We ran r²SCAN on decohesion at a (111) layer of sulfur atoms substituting for rhodium in Rh [Fm-3m, no. 225] (sulfur sheet concentration 4.0/nm², equivalent to 1 in every 4 primitive planar cells, neutral supercell, split at an interlayer distance of 2.19 Å) (remark: not checked against measurements; r2SCAN probably overstates the clean faces' magnetism) and found that its relaxed W_sep (total for the two surfaces) is 3.46 J/m².
We ran PBEsol on HSE06 geometries on a platinum-for-aluminum substitution in wurtzite AlN (charge 0, spin 3/2, about C3v symmetry, nucleus: Al with 4 N at 1.87 to 1.89 Å, 3.1 Å from the atom with the most spin, mean of 3 alike) and found that its ²⁷Al quadrupolar coupling constant is 2.65 MHz and its integrated spin magnetization in the atom's Voronoi volume is 0.011 electrons.
When Tc on Si's site in β-Si3N4 [P63/m] (net spin 1 μB at charge 0 and 0 μB at charge -1) is calculated with DD-r²SCAN (remark: such values missed their lab check), the vertical luminescence energy for conduction-band electron capture, initial defect charge 0 is 2.58 eV, the vertical electron photoionization energy of the defect in charge state -1 is 3.97 eV, the vertical emission energy for radiative capture of a hole by the defect in charge state -1 is 2.99 eV and the vertical excitation energy from the VBM to the defect level, initial charge state 0 is 4.37 eV.
We ran r²SCAN on an In atom (bonded to 6 O; to 5 O without the defect; 2.79 Å from the defect) at an O vacancy holding two H (charge 0; as one H on metal and a hydroxyl; the missing O was bonded to 3 In; nearest metals In at 2.0 Å, In at 2.2 Å, In at 2.3 Å, Zn at 3.0 Å and In at 3.2 Å) in a-InGaZnO4 (remark: not checked against measurements; a learned potential made the glass; includes a lasting rearrangement of the glass; with the core hole its sign may differ) and found that its In 1s binding energy shift in the initial-state approximation, relative to the In mean in the pristine film is 0.36 eV and its In 1s BE shift (initial state only, same atom, defective minus pristine) is 0.10 eV.
When a C atom (in CH3Zn; bonded to 3 H and Zn) of reacted ZnMe2 (split into CH3Zn (on Co) and CH3 (on Co)) on bare Co(0001) (coverage 1.19 per nm²) is calculated with r²SCAN on r²SCAN+rVV10 geometries (remark: other products may be lower), the Bader atomic charge q(C) in the electronic ground state is -0.32 e.
When IM3 in the aqueous-phase reaction of HF2⁻ with the Si-N bond of SiF3-NHSi(CH3)3 (SiCN cluster model) (3 further explicit waters, etchant at 1 mol/L, associative path; at this point: adduct) is calculated with ωB97M-V/SMD//B3LYP-D4, the Wiberg bond index (WBI) for the Si-N bond to the departing group is 0.45, the intrinsic atomic orbital partial charge on the central silicon atom is 1.97 e, the leaving-nitrogen IAO charge is -0.93 e and the Si-O Wiberg bond order (new bond) is 0.44.
We ran r²SCAN on an In atom (bonded to 5 O and 1 H; to 5 O without the defect; 2.08 Å from the defect) at an O vacancy holding one H (charge +1; as H on metal; the missing O was bonded to 2 In and 1 Ga; nearest metals Ga at 1.9 Å, In at 2.1 Å, In at 2.7 Å, In at 3.3 Å and In at 3.5 Å) in non-crystalline In-Ga oxide of metal composition In:Ga = 2:1 (remark: such values missed their lab check, which had only other elements; a learned potential made the glass; the sign means little, as η is near 1) and found that its ¹¹⁵In nuclear quadrupole coupling constant (C_Q) is 299 MHz and its η_Q is 0.97.
We ran ωB97M-V//ωB97X-D3(BJ) on gaseous Mo(SiBrCl2)Br3 (remark: the singlet is spin-contaminated, so the true gap may be twice this) and found that its ΔE(triplet → singlet) is 37.3 kJ mol⁻¹.
When a Zn atom (bonded to 3 O at 1.97 to 2.06 Å and 1 Zn at 2.79 Å; 1.8 Å from the defect's centre; 5.6 Å into the amorphous InGaZn4O7 from the interface) at an O vacancy (charge 0; 5.5 Å into the amorphous InGaZn4O7 from the interface) in a stack of amorphous InGaZn4O7 capped with amorphous HfO2 is calculated with PBEsol ΔSCF on HSE06 geometries (remark: atoms' shifts narrowly missed their lab check; one small model of the interface), the Zn 2p core-level shift with respect to the mean binding energy in the interior of a-InGaZn4O7 without the defect is -0.06 eV, the initial-state (IS) core-level shift ΔE_IS of Zn 2p, with the mean binding energy inside the defect-free amorphous InGaZn4O7 taken as zero is 0.54 eV and the final-state shift ΔE_FS(Zn 2p) vs. the mean line inside a-InGaZn4O7 without the defect is -0.60 eV.
We ran r²SCAN on an O atom (bonded to 3 In; 2.53 Å from the defect) at an O vacancy holding two H (charge 0; as two H on metals; the missing O was bonded to 1 In, 1 Ga and 2 Zn; nearest metals Ga at 1.6 Å, Zn at 1.9 Å, In at 2.5 Å, Zn at 2.7 Å and Zn at 3.4 Å) in amorphous In-Ga-Zn oxide (In:Ga:Zn = 4:2:3) (remark: not checked against measurements; a learned potential made the glass; with the core hole its sign may differ) and found that its O 1s binding energy shift in the initial-state approximation, relative to the O mean in the pristine film is -0.35 eV and its O 1s BE shift (initial state only, same atom, defective minus pristine) is -0.03 eV.
We ran PBEsol on HSE06 geometries on F on O's site next to Zr on Y's site in cubic Y2O3 [Ia-3] (charge +1, spin 1/2, on the Y site with 6 O at a mean 2.28 Å, about C1 symmetry, nucleus: F with 3 Y at 2.29 to 2.42 Å, part of the defect, 2.81 Å from the atom with the most spin) and found that its integrated spin magnetization in the atom's Voronoi volume is 0.024 electrons.
When a C atom (in CH3; bonded to 3 H, and to 3 Ta of the surface) of reacted Pt(MeCp)Me3 (split into C8H13Pt (on Ta) and CH3 (on Ta)) on adsorbate-free Ta (110) facet (surface coverage 0.81 nm⁻²) is calculated with r²SCAN ΔSCF on r²SCAN+rVV10 geometries (remark: not checked against measurements; other products may be lower), the C 1s BE shift (adsorbate-free surface WF added, ref. C bonded to 3 H and Pt in MeCpPtMe3 gas) is -0.42 eV, the initial-state part of the C 1s shift (relative to C bonded to 3 H and Pt in gaseous Pt(MeCp)Me3, after adding the adsorbate-free surface's work function) is 1.96 eV and the final-state (screening) part of the C 1s shift (relative to C bonded to 3 H and Pt in gaseous Pt(MeCp)Me3, after adding the adsorbate-free surface's work function) is -2.38 eV.
When the gas-phase ion-pair formation e⁻ + AcOnBu → CH3CH2CH2CHOC(O)CH3⁺ + H⁻ + e⁻ (parent molecule: butyl acetate) is calculated with CCSD(T)//ωB97X-D3(BJ) (remark: not checked against measurements), the thermodynamic threshold energy at 0 K is 9.94 eV.
When an O atom (bonded to 4 Zn; 3.48 Å from the defect) at an O vacancy holding one H (charge +1; as H on metal; the missing O was bonded to 2 Ga and 1 Zn; nearest metals Ga at 1.9 Å, Ga at 2.0 Å, Zn at 2.6 Å, Zn at 3.0 Å and Zn at 3.4 Å) in non-crystalline Ga-Zn oxide of metal composition Ga:Zn = 1:5 is calculated with r²SCAN (remark: such values missed their lab check; a learned potential made the glass), the NQCC C_Q for ¹⁷O is -1.65 MHz and the η_Q is 0.87.
When a hydroxyl's O at interstitial H (charge +1) in amorphous oxide with a metal composition of In:Ga:Zn = 3:1:2 is calculated with LAK with a full core hole on r²SCAN geometries (remark: such values missed their lab check; a learned potential made the glass; some sites aren't minima in HSE06; some sites include a lasting rearrangement of the glass), the centre of gravity of the oxygen K-edge absorption spectrum in the range 528–548 eV (broadened by 1 eV, calibrated to the experimental ZnO peak), mean for the 9 sites with 2 In and 1 Zn nearest neighbours is 539.33 eV, the O K-edge XAS centroid (528–548 eV, 1 eV broadening, calibrated to the measured ZnO peak, averaged over the 6 O sites bonded to 3 In) is 539.10 eV, the mean change in the oxygen K-edge X-ray absorption onset energy of the same atom on introducing the defect (29 sites) is 2.04 eV, the O K-edge absorption onset shift relative to the same atom without the defect, minimum over 29 sites is 0.94 eV, the chemical shift of the O K absorption edge onset relative to the same atom with no defect (top of the range over 29 sites) is 3.10 eV and the 1σ width of the distribution of O K-edge absorption onset shifts over 29 sites is 0.44 eV.
When layered hexagonal (held flat) ZnS with Mg on 33.3% of the cation sites (stress-free, one quasi-random Zn32Mg16S48 cell) is calculated with r²SCAN+rVV10 (remark: not checked against measurements), the energy relative to the wurtzite-type (B4) structure is 253.4 meV per formula unit.